Computed values

| crystal | space group | theory | remark | electron effective mass [mₑ] |
|---|---|---|---|---|
| Ca2FInO3 | P4/nmm, No. 129 | PBEsol | - | 0.38 |
| AlCu2InO4 | C2/m, No. 12 | PBEsol+U | - | 0.38 |
| Ag2InSe6Sr2Y | Cm, No. 8 | PBEsol | - | 0.12 |
| Be3MgSe4 | P-43m, No. 215 | PBEsol | - | 0.41 |
| AsNaSn | P6_3mc, No. 186 | r2SCAN+D3(BJ) | - | 0.26 |
| HfK2Se3SnTe | Pm, No. 6 | mBEEF | doubtful | 0.55 |
| Hf2IrNbO8 | Cmm2, No. 35 | r2SCAN | doubtful | 0.71 |
| CuKTe | Cmcm, No. 63 | r2SCAN+D3(BJ)-ATM | - | 0.46 |
| AuAgCl6 | P312 | r2SCAN | doubtful: the gap is so narrow that the bands may be inverted | 1.07 |
| ordered MgS0.8Te0.2 | I-4m2, No. 119 | PBEsol | - | 0.25 |
| HgMg5O6 | P-3m1, No. 164 | mTASK | - | 0.85 |
| Li2CaMgBr4Cl2 | P1 | EV93 | doubtful | 1.28 |